Crystal & Space group & Case & Theory & Remark & Result \\
\hline
antiferrodistortive SrTiO₃ & - & Re-on-Ti substitution, charge +2, spin 1/2, about C1 symmetry, nucleus: O with 1 Re at 1.85 Å, 1 Ti at 2.16 Å and 2 Sr at 2.71 to 2.75 Å, 1.85 Å from the atom with the most spin & HSE06 & some of the distortion may be the host's own & isotropic ¹⁷O HFCC 2.01 MHz; ¹⁷O dipolar hyperfine coupling T (A∥ = a_iso + 2T) -1.78 MHz; eQV_zz/h at the ¹⁷O nucleus -0.95 MHz; asymmetry parameter of the electric-field-gradient (EFG) tensor 0.03; integrated spin magnetization in the atom's Voronoi volume -0.016 electrons; PAW-sphere p spin population of the atom -0.019 electrons \\
monoclinic HfO₂ & No. 14 & vanadium-on-Hf substitution, charge +2, spin 1/2, about C1 symmetry, nucleus: O with 1 V at 1.87 Å and 3 Hf at 2.29 to 2.78 Å, 2.44 Å from the atom with the most spin & PBEsol on HSE06 geometries & a lower, rearranged state exists & isotropic ¹⁷O HFCC -13.4 MHz; ¹⁷O dipolar hyperfine coupling T (A∥ = a_iso + 2T) -16.4 MHz; eQV_zz/h at the ¹⁷O nucleus 1.92 MHz; integrated spin magnetization in the atom's Voronoi volume 0.108 electrons \\
c-In₂O₃ & - & pair made of a Mg-on-In substitution and a F interstitial, charge -1, spin 1/2, on the In site with 6 O at a mean 2.18 Å, about C1 symmetry, nucleus: O with 3 In at 2.12 to 2.18 Å and 1 Mg at 2.19 Å, 2.61 Å from the atom with the most spin & r2SCAN on HSE06 geometries & a lower, rearranged state exists; in a test radical the isotropic part was over 25% off the all-electron value & isotropic ¹⁷O HFCC -23.1 MHz; ¹⁷O dipolar hyperfine coupling T (A∥ = a_iso + 2T) -15.8 MHz \\
HfSiO4 & I41/amd & Al on Si's site next to Si on Hf's site, charge -2, spin 1/2, about C1 symmetry, nucleus: O with 1 Si at 1.67 Å, 1 Al at 1.75 Å and 1 Hf at 2.22 Å, 1.67 Å from the atom with the most spin & DD-PBE0 on HSE06 geometries & - & isotropic ¹⁷O HFCC -56.7 MHz; ¹⁷O dipolar hyperfine coupling T (A∥ = a_iso + 2T) -8.72 MHz; eQV_zz/h at the ¹⁷O nucleus -3.64 MHz; integrated spin magnetization in the atom's Voronoi volume 0.051 electrons \\
corundum (Al₂O₃) & - & pair made of a C-on-Al substitution and a F-on-O substitution, charge +1, spin 1/2, about C1 symmetry, nucleus: O with 1 C at 1.39 Å and 3 Al at 1.97 to 2.19 Å, 1.39 Å from the atom with the most spin & HSE06 & - & isotropic ¹⁷O HFCC -14.7 MHz; ¹⁷O dipolar hyperfine coupling T (A∥ = a_iso + 2T) -13.9 MHz; eQV_zz/h at the ¹⁷O nucleus -8.97 MHz; asymmetry parameter of the electric-field-gradient (EFG) tensor 0.23; integrated spin magnetization in the atom's Voronoi volume 0.068 electrons; site-projected net spin of s character (PAW sphere) 0.002 electrons \\
β-Ga₂O₃ & - & pair made of a Li-on-Ga substitution and a N-on-O substitution, charge 0, spin 1/2, on the O site with 3 Ga at a mean 1.91 Å and the Ga site with 6 O at a mean 2.00 Å, about C1 symmetry, nucleus: O with 3 Ga at 1.83 to 1.99 Å, 2.63 Å from the atom with the most spin & PBEsol on HSE06 geometries & - & isotropic ¹⁷O HFCC -6.39 MHz; ¹⁷O dipolar hyperfine coupling T (A∥ = a_iso + 2T) -4.62 MHz; eQV_zz/h at the ¹⁷O nucleus 5.06 MHz; integrated spin magnetization in the atom's Voronoi volume 0.027 electrons \\
cubic Y₂O₃ & - & pair made of an Al-on-Y substitution and an O vacancy, charge +1, spin 1/2, on the Y site with 6 O at a mean 2.28 Å, about C1 symmetry, nucleus: O with 1 Al at 1.88 Å and 3 Y at 2.39 to 2.55 Å, 4.38 Å from the atom with the most spin & PBEsol on HSE06 geometries & - & isotropic ¹⁷O HFCC -14.0 MHz; ¹⁷O dipolar hyperfine coupling T (A∥ = a_iso + 2T) -1.43 MHz; eQV_zz/h at the ¹⁷O nucleus -2.51 MHz; integrated spin magnetization in the atom's Voronoi volume 0.026 electrons \\
argutite (GeO₂) & - & pair made of an Al-on-Ge substitution and an Al-on-Ge substitution, charge 0, spin 1, about Cs symmetry, nucleus: O with 1 Ge at 1.97 Å and 2 Al at 1.98 to 2.02 Å, with the most spin & PBEsol on HSE06 geometries & not a gapped ground state in this method & isotropic ¹⁷O HFCC -10.3 MHz; ¹⁷O dipolar hyperfine coupling T (A∥ = a_iso + 2T) -38.0 MHz; eQV_zz/h at the ¹⁷O nucleus -4.94 MHz; integrated spin magnetization in the atom's Voronoi volume 0.510 electrons \\
HfZrO₄ & No. 7 & pair made of an Al-on-Zr substitution and a Ga-on-Hf substitution, polar orthorhombic phase, Hf and Zr in alternate (001) planes, charge -1, spin 1/2, about C1 symmetry, nucleus: O with 1 Al at 1.95 Å and 1 Zr at 2.42 Å, with the most spin & DD-PBE0 on HSE06 geometries & this charge is never the stable one & isotropic ¹⁷O HFCC -48.4 MHz; ¹⁷O dipolar hyperfine coupling T (A∥ = a_iso + 2T) -127 MHz; eQV_zz/h at the ¹⁷O nucleus -13.8 MHz; integrated spin magnetization in the atom's Voronoi volume 0.855 electrons \\
A-La₂O₃ & - & pair made of a Zr-on-La substitution and a native O interstitial, charge 0, spin 1/2, about Cs symmetry, nucleus: O with 1 O at 2.12 Å and 5 La at 2.42 to 2.99 Å, with the most spin & DD-PBE0 on HSE06 geometries & this charge is never the stable one & isotropic ¹⁷O HFCC -100 MHz; ¹⁷O dipolar hyperfine coupling T (A∥ = a_iso + 2T) -77.0 MHz; eQV_zz/h at the ¹⁷O nucleus -7.88 MHz; integrated spin magnetization in the atom's Voronoi volume 0.496 electrons \\
periclase (MgO) & - & pair made of a F-on-O substitution and a Mg vacancy, charge +1, spin 1, about Cs symmetry, nucleus: O with 5 Mg at 2.04 to 2.08 Å, 3.04 Å from the atom with the most spin, mean of 2 alike & r2SCAN on HSE06 geometries & HSE06, which gave the structure, may spread the hole too far; in a test radical the isotropic part was over 25% off the all-electron value & isotropic ¹⁷O HFCC -10.1 MHz; ¹⁷O dipolar hyperfine coupling T (A∥ = a_iso + 2T) -11.1 MHz \\
rutile (TiO₂) & - & Os-on-Ti substitution, charge 0, spin 1, about D2h symmetry, nucleus: O with 3 Ti at 1.95 to 1.97 Å, 4.08 Å from the atom with the most spin, mean of 8 alike & PBEsol on HSE06 geometries & - & isotropic ¹⁷O HFCC -0.19 MHz; ¹⁷O dipolar hyperfine coupling T (A∥ = a_iso + 2T) -0.36 MHz; eQV_zz/h at the ¹⁷O nucleus 1.01 MHz; integrated spin magnetization in the atom's Voronoi volume 0.004 electrons \\
m-ZrO₂ & - & pair made of a N-on-O substitution and a F interstitial, charge -1, spin 1/2, on the O site with 3 Zr at a mean 2.09 Å, about C1 symmetry, nucleus: O with 3 Zr at 2.05 to 2.11 Å, 2.45 Å from the atom with the most spin & r2SCAN on HSE06 geometries & this charge is never the stable one; in a test radical the isotropic part was over 25% off the all-electron value & isotropic ¹⁷O HFCC -33.9 MHz; ¹⁷O dipolar hyperfine coupling T (A∥ = a_iso + 2T) -12.7 MHz \\
alpha-quartz SiO₂ & - & pair made of an Al-on-Si substitution and a Sn-on-Si substitution, charge 0, spin 1/2, about C1 symmetry, nucleus: O with 1 Al at 1.82 Å and 1 Sn at 1.98 Å, with the most spin & PBEsol on HSE06 geometries & HSE06, which gave the structure, may spread the hole too far & isotropic ¹⁷O HFCC -16.0 MHz; ¹⁷O dipolar hyperfine coupling T (A∥ = a_iso + 2T) -75.9 MHz; eQV_zz/h at the ¹⁷O nucleus -5.96 MHz; integrated spin magnetization in the atom's Voronoi volume 0.520 electrons \\
ZrSiO₄ & No. 141 & La-on-Zr substitution, charge 0, spin 1/2, about C1 symmetry, nucleus: O with 1 Si at 1.64 Å and 2 Zr at 2.14 to 2.28 Å, 2.72 Å from the atom with the most spin & PBEsol on HSE06 geometries & the defect's images may have set the spin's place & isotropic ¹⁷O HFCC -4.19 MHz; ¹⁷O dipolar hyperfine coupling T (A∥ = a_iso + 2T) -2.51 MHz; eQV_zz/h at the ¹⁷O nucleus 2.91 MHz; integrated spin magnetization in the atom's Voronoi volume 0.014 electrons \\
wurtzite ZnO & - & pair made of a Cu-on-Zn substitution and a Li interstitial, charge +1, spin 1/2, about C1 symmetry, nucleus: O with 4 Zn at 1.96 to 1.98 Å, 4.79 Å from the atom with the most spin & PBEsol on HSE06 geometries & - & isotropic ¹⁷O HFCC -1.35 MHz; ¹⁷O dipolar hyperfine coupling T (A∥ = a_iso + 2T) -1.62 MHz; eQV_zz/h at the ¹⁷O nucleus 0.20 MHz; integrated spin magnetization in the atom's Voronoi volume 0.009 electrons \\